Computed values

Calculations on In6MoO12 (R-3, rhombohedral) with r2SCAN yield an average volume per atom of 12.3 Å³/atom.

Calculations on Rh3In (P63/mmc, hexagonal) with anisotropic Eliashberg theory in r²SCAN yield a r2SCAN superconducting critical temperature from the anisotropic Eliashberg equations with any spin–orbit coupling (SOC) correction applied of 0.0 K.

Calculations on SrCu2O3 (Cmmm, orthorhombic) with r²SCAN+U yield a theoretical minimum vertical gap between the valence and conduction bands of 1.90 eV.

With r2SCAN, we obtain for YSc2 (R-3m, rhombohedral) a ΔH_f of 0.06 eV per atom.

With DD-r²SCANH with spin-orbit coupling, we obtain for MgIn2SnAs4 (I-42m, tetragonal) a DD-r2SCANH minimum direct gap minus fundamental gap of 0.00 eV.

With r2SCAN, we obtain for ZnAlAsSe (Pmm2) a mass density of 4.48 g/cc, a decomposition energy (negative if stable) of 39 meV/atom and a cohesive energy of the solid of 3.31 eV per atom.

Calculations on CdGaSbTe (R3m, rhombohedral) with Boltzmann equation in r²SCAN+rVV10 yield a Wigner coherence term as a fraction of the total lattice thermal conductivity at 300 K (r2SCAN, Boltzmann transport) of 1.00 %, a κ_ph anisotropy ratio (max/min, 300 K, r2SCAN-BTE) of 1.26, a r2SCAN BTE phonon thermal conductivity κ_ph in the direction of poorest heat conduction at 300 K of 5.85 W/(m K), a mean relative phonon linewidth at 300 K (BTE, r2SCAN) of 1.30 % and a r²SCAN+rVV10 κ_l,avg at T = 300 K of 6.9 W/(m K).

With r²SCAN+U, we obtain for Zn2Mo3O8 (P63mc, hexagonal) an elastic shear modulus of 75 GPa and a Young's modulus of 200 GPa.